Simulation summary

Formula, Symmetry, Functional, max. EO coefficient r_ij [pm/V], Maximum n³r [pm/V], Highest n³r normalized by the relative permittivity in the field direction [pm/V]
ordered SiSe0.5S1.5, Cm, r2SCAN and r2SCAN+rVV10, 0.44, 2.93, 0.74